1. N dangling bond (backed by three Ga) with added H near the interface of SiO2 on the polar faces of GaN, interface 2 (SiO₂ on N-polar GaN(0001̄)), 1.1 Å into the GaN: HSE06 (remark: one site in one model; a lower structure may be missing; not checked against measurements) binding energy (positive if bound) relative to interstitial H 4.8 Å into the GaN (Fermi level at the VBM of GaN) 2.04 eV, binding energy (positive if bound) relative to interstitial H 4.8 Å into the GaN (Fermi level at mid-gap of GaN) 3.65 eV, binding energy (positive if bound) relative to interstitial H 4.8 Å into the GaN (Fermi level at the CBM of GaN) 2.90 eV